Computed values

AgAl₂CuSe₄ in I-4, tetragonal, 1 + 1 superlattice by TPSS => calculated band gap 1.04 eV
S₂Ta, 2D form, two layers, parallel, S over S by LDA (VWN) => density of states within about 0.2 eV of the Fermi level 0.500 states/eV per atom
GeO₄V in P-42₁m, tetragonal, 2 + 2 superlattice by SevenNet-0 (machine-learned potential) => bulk modulus 210 GPa
Li₂NbO₆Ta in R3, rhombohedral, 2 + 2 superlattice by GGA-PBEsol => density 6.097 g/cm³, mean distance to the nearest neighbour 1.925 Å, lattice constant a 5.127 Å, lattice constant c 27.54 Å, mean distance from Ta to its 6 nearest neighbours 1.988 Å, mean distance from Nb to its 6 nearest neighbours 1.992 Å
As₂In₃N in Imm2, orthorhombic by PBE+D3 => volume 24.0 Å³ per atom
ordered AlTe₀.₅Se₀.₅, 2D form, two layers, turned 180°, Se over a hollow by PBEsol+D3(BJ) (remark: doubtful) => ionization potential 5.15 eV
ordered Mo₀.₅W₀.₅N in P3m1, trigonal, 4 + 4 superlattice by r²SCAN => volume 10.1 Å³ per atom
TaVNb2C2N2 in Pm, 2 + 2 superlattice by GGA-PBEsol => formation energy -0.77 eV per atom
CHfNTi in P3m1, trigonal, 1 + 1 superlattice by DFT-LDA => density of states within about 0.4 eV of the Fermi level 0.378 states/eV per atom
HfSTe, 2D form, two layers, turned 180°, S over Hf by DFT-LDA => work function 5.55 eV
S₄SeSn₄Te₃ in Cm, monoclinic by PBE+SOC => density of states within about 0.4 eV of the Fermi level 0.215 states/eV per atom
FeNiB2 in Amm2 by SCAN => net magnetic moment 0.33 μB per atom